HfAuN in Pmmn by r2SCAN+SOC -> volume per atom 15.9 Å^3/atom